Calculated properties

formula	space group	system	theory	result
WCo<sub>3</sub>PtPd<sub>3</sub>	P-4m2, tetragonal	-	EAM (force field)	bulk modulus B 224 GPa
GeIn<sub>2</sub>S<sub>2</sub>Te<sub>2</sub>	I-4m2, tetragonal	-	PET-MAD-S 1.6 (machine-learned potential)	heat of formation -0.3 eV per atom
GaAlN2	P3m1	-	GW (G0W0 from PBE)	calculated smallest valence-to-conduction band gap at the same k-point 4.047 eV
tetragonal erbium orthoniobate	I-4m2, #119	-	PBEsol	mean atomic volume 14 Å³/atom
palladium metaarsenate (PdAs<sub>2</sub>O<sub>6</sub>)	P-31m, trigonal	with the lattice vectors of NiAs<sub>2</sub>O<sub>6</sub>	PET-OMat-S (machine-learned potential)	G<sub>VRH</sub> 78.88 GPa; aggregate Young's modulus Y (VRH) 209.9 GPa; c<sub>11</sub> 390.0 GPa; c<sub>12</sub> 192.2 GPa; c<sub>13</sub> 134.4 GPa; c<sub>33</sub> 238.5 GPa
Fe<sub>5</sub>MnO<sub>8</sub>	F-43m, cubic	-	WC	DOS within ~0.4 eV of E<sub>F</sub> 0.391 states/eV per atom; spin polarisation in the vicinity of the Fermi level -82.01 %; highest spin magnetic moment among all atomic sites 3.520 μ_B
FeCo<sub>2</sub>Pt	P2/m, monoclinic	-	EAM (force field)	mean atomic volume 12 Å³/atom
In<sub>3</sub>GaSbAs<sub>3</sub>	R3m, rhombohedral	(0001) in-plane biaxial strain of -0.5%	PBE	length of lattice vector a 4.363 Å; lattice parameter c 42.98 Å; crystal density 5.348 g/cm^3; avg. NN distance r<sub>NN</sub> 2.629 Å; shortest center-to-vertex distance in the As coordination polyhedron 2.491 Å; maximum first-shell As–neighbour separation r<sub>max</sub> 2.679 Å